Formula & Space group & Case & Method & Remark & Smallest-magnitude principal value of the ¹⁷O hyperfine tensor [MHz] & ¹⁷O A-tensor eigenvalue of intermediate magnitude [MHz] & ¹⁷O HFC principal value Aii (greatest in magnitude) [MHz] & Core contribution to the ¹⁷O Fermi contact term [MHz] \\
\hline
monoclinic ZrO2 & P21/c & Sc on Zr's site next to interstitial H, charge +1, spin 1/2, about C1 symmetry, nucleus: O with 3 Zr at 2.02 to 2.24 Å, 2.77 Å from the atom with the most spin & HSE06 hybrid DFT & a lower, rearranged state exists & 0.11 & -0.29 & -25.0 & 6.99 \\
monoclinic HfO2 & - & vacancy on the O sublattice next to a substitutional Ba impurity at the Hf site, charge -1, spin 1/2, on the O site with 3 Hf at a mean 2.08 Å, about C1 symmetry, nucleus: O with 3 Hf at 2.06 to 2.17 Å, 3.71 Å from the atom with the most spin & HSE06 hybrid DFT & - & -6.17 & -6.50 & -10.2 & 0.54 \\
hexagonal La2O3 & P-3m1 & Al on La's site next to Y on La's site, charge -1, spin 1/2, about Cs symmetry, nucleus: O with 1 Y at 2.20 Å and 3 La at 2.34 to 2.43 Å, 2.2 Å from the atom with the most spin, mean of 2 alike & HSE06 hybrid DFT & - & 0.71 & 0.84 & -12.1 & 3.12 \\
tetragonal rutile SnO2 & - & substitutional F impurity at the O site next to a substitutional Al impurity at the Sn site, charge +1, spin 1/2, about Cs symmetry, nucleus: O with 1 Al at 1.93 Å and 2 Sn at 2.09 to 2.11 Å, 2.66 Å from the atom with the most spin, mean of 2 alike & HSE06 hybrid DFT & - & 0.39 & 0.56 & -25.4 & 7.14 \\
anatase TiO2 & I41/amd & N on O's site next to N on O's site, charge -1, spin 1/2, about C1 symmetry, nucleus: O with 3 Ti at 1.93 to 1.99 Å, 2.76 Å from the atom with the most spin & HSE06 hybrid DFT & this charge is never the stable one & -3.84 & -4.02 & -19.3 & 4.21 \\
alpha-quartz SiO2 & - & substitutional Te impurity at the O site, charge +1, spin 1/2, about C1 symmetry, nucleus: O with 2 Si at 1.61 to 1.62 Å, 2.97 Å from the atom with the most spin & HSE06 hybrid DFT & - & -3.91 & -3.91 & -10.2 & 1.44 \\
antiferrodistortive SrTiO3 & - & substitutional Cd impurity at the Ti site, charge -1, spin 1/2, about C1 symmetry, nucleus: O with 2 Ti at 2.02 to 2.09 Å, 1 O at 2.24 Å and 2 Sr at 2.64 to 2.80 Å, with the most spin & HSE06 hybrid DFT & this charge is never the stable one; some of the distortion may be the host's own & 20.4 & 21.3 & -215 & 68.6 \\
α-Al2O3 & R-3c & Cl on O's site next to Ge on Al's site, charge -1, spin 1/2, about C1 symmetry, nucleus: O with 4 Al at 1.86 to 1.99 Å, 2.81 Å from the atom with the most spin & HSE06 hybrid DFT & - & -50.0 & -50.0 & -66.1 & 3.35 \\
periclase (MgO) & - & vacancy on the Mg sublattice next to a substitutional Ga impurity at the Mg site, charge +2, spin 3/2, about C2v symmetry, nucleus: O with 5 Mg at 2.09 to 2.20 Å, 2.97 Å from the atom with the most spin, mean of 2 alike & HSE06 hybrid DFT & - & 10.6 & 12.8 & -66.3 & 23.4 \\
cubic Y2O3 & Ia-3 & substitutional Sb impurity at the Y site, charge +1, spin 1/2, on the Y site with 6 O at a mean 2.28 Å, about C3 symmetry, nucleus: O with 1 Sb at 2.12 Å and 3 Y at 2.32 to 2.40 Å, 2.12 Å from the atom with the most spin, mean of 3 alike & HSE06 hybrid DFT & this charge is never the stable one & -39.5 & -39.7 & -77.6 & 9.65 \\
HfZrO4 & Pc & substitutional Pt impurity at the Hf site, polar orthorhombic phase, Hf and Zr in alternate (001) planes, charge +1, spin 1/2, about C1 symmetry, nucleus: O with 1 Pt at 1.92 Å, 1 Zr at 2.38 Å and 1 Hf at 2.43 Å, with the most spin & HSE06 hybrid DFT & - & 44.5 & 48.2 & -237 & 82.5 \\
β-Ga2O3 & - & substitutional Fe impurity at the Ga site next to a substitutional Be impurity at the Ga site, charge -1, spin 5/2, on the Ga site with 4 O at a mean 1.84 Å and the Ga site with 6 O at a mean 2.00 Å, about C1 symmetry, nucleus: O with 2 Ga at 1.83 Å and 1 Fe at 1.97 Å, 1.97 Å from the atom with the most spin & HSE06 hybrid DFT & - & -12.8 & -15.1 & -20.2 & 2.44 \\
rutile GeO2 & - & substitutional Cu impurity at the Ge site, charge +1, spin 2, about C2v symmetry, nucleus: O with 2 Ge at 1.86 Å and 1 Cu at 1.94 Å, 1.94 Å from the atom with the most spin, mean of 2 alike & HSE06 hybrid DFT & - & -13.9 & -15.4 & -31.7 & 5.42 \\
cubic In2O3 & - & O self-interstitial next to a substitutional Sn impurity at the In site, charge 0, spin 1/2, on the In site with 6 O at a mean 2.19 Å, about C1 symmetry, nucleus: O with 1 Sn at 2.04 Å, 1 In at 2.11 Å and 1 O at 2.14 Å, part of the defect and with the most spin & HSE06 hybrid DFT & this charge is never the stable one & 52.6 & 54.6 & -234 & 83.2 \\
wurtzite ZnO & P63mc & Cu on Zn's site next to Mg on Zn's site, charge 0, spin 1/2, about C1 symmetry, nucleus: O with 4 Zn at 1.97 to 1.98 Å, 4.94 Å from the atom with the most spin & HSE06 hybrid DFT & - & -0.72 & -0.74 & -2.40 & 0.38 \\